First-principles data

According to HSE, the Ti2ZnGe3 (010) surface [Amm2] (film thickness 7.3 Å) (remark: doubtful: the cells may differ in a second way, such as a distortion that only some of them made, so their differences needn't come from the stated change) has a WF of 3.89 eV.
According to GGA-PBEsol, a (10-11)-oriented film of Au3SnBi3 (thickness t ≈ 14 Å (ordered-cell indices), As substitution at the outermost Bi sites) has a WF of 4.54 eV.
At the GGA-PBEsol level, a (100) film of WIr3 (about 9 Å thick ({0001} on the underlying hexagonal axes), with Rh for the outermost Ir) shows a WF of 5.20 eV.
According to HSE, the Sc2Ti2Sn2N (001) surface [I4/mmm] (film thickness 7.4 Å) (remark: doubtful) has a WF of 3.57 eV.
According to vdW-DF3-opt2, the (010) surface of RuB [Immm] (9.8 Å film) has a WF of 5.68 eV.
At the r2SCAN+rVV10 level, the AuCoS2 (010) surface [P2/c] (film thickness 13.2 Å) shows a WF of 5.12 eV.
At the WC level, the InAl4PSb4 (100) surface [I-4] (film thickness 4.8 Å) shows a WF of 4.71 eV.
According to r2SCAN+rVV10, a 2D form of NbMoSe3Te [Pmn2_1] (layer count 2) (remark: doubtful) has a WF of 5.65 eV.
According to GGA-PBEsol, a (101)-oriented film of FePt4Pd (approximately 11 Å thick, with Ni on the outermost Pt sites) has a WF of 4.77 eV.
According to GGA-PBEsol, the Fe2Co3 (0001) surface [R-3m] (film thickness 4.0 Å) has a WF of 4.36 eV.
According to GGA-PBEsol, the HfNbMnCo (110) surface [F-43m] (film thickness 4.3 Å) has a WF of 4.11 eV.
According to GGA-PBEsol, a (110)-oriented film of Ta2W (slab thickness ca. 9 Å, Miller indices {611} in the underlying cubic lattice, Mo substitution at the outermost W positions) has a WF of 3.75 eV.
At the GGA-PBEsol level, the Ti2NbC (110) surface [C2/m] (film thickness 10.3 Å) shows a WF of 3.38 eV.
According to GGA-PBEsol, the Nb2TiMoC4 (100) surface [I-4m2] (film thickness 4.4 Å) (remark: doubtful) has a WF of 3.58 eV.
At the vdW-DF2 level, the HfCoSi (010) surface [Pnma] (film thickness 3.8 Å) shows a WF of 4.57 eV.
At the r2SCAN+SOC level, the (11-20) surface of CuGePSe [R3m] (13.4 Å film) shows a WF of 4.85 eV.